compound & system & theory & remark & result \\
\hline
Q³ α-cristobalite SiO$_2$(101) surface (4.9 SiOH nm⁻²) & band of the skeletal bend at C bonded to three C and N (mixed with the C-C stretch of CH3 bonded to C; rock of CH3 bonded to C; the highest in wavenumber of 3 such; 5 modes per cell) at the reacting site after the step O-H* + Mo(NtBu)2(NMe2)2 → O-Mo(NtBu)2(NMe2)* + HNMe2, slab model with a cell area of 1.6 nm² & r2SCAN+rVV10 & such values missed their lab check in r2SCAN+rVV10; the product may have lower forms & harmonic wavenumber of the band's lowest mode 1207 cm-1; harmonic wavenumber of the band's highest mode 1241 cm-1; harmonic wavenumber (as seen by a field normal to the surface) 1230 cm-1; harmonic wavenumber (as seen by a field parallel to the surface) 1210 cm-1 \\
clean Si(111)-2×2 with adatoms & band of the bend of SiH bonded to four Si (2 modes per cell) at the reacting site after the step SiH3CH3(g) → SiH2CH3* + H* (at an adatom and the nearest rest atom (bare Si and bare Si)), slab model with a cell area of 1.5 nm² & r2SCAN+rVV10 & the product may have lower forms & harmonic wavenumber of the band's lowest mode 572 cm-1; harmonic wavenumber of the band's highest mode 577 cm-1 \\
amorphous Si$_3$N$_4$ with 4.3 NH$_2$/nm² and 4.3 NH/nm² & band of the scissor of NH2 bonded to Si (5 modes per cell), slab model with a cell area of 1.2 nm² & r2SCAN+rVV10 & such values missed their lab check in r2SCAN+rVV10; one small patch, and a learned potential made the glass & harmonic wavenumber of the band's lowest mode 1531 cm-1; harmonic wavenumber of the band's highest mode 1593 cm-1; harmonic wavenumber (as seen by a field normal to the surface) 1569 cm-1; harmonic wavenumber (as seen by a field parallel to the surface) 1540 cm-1 \\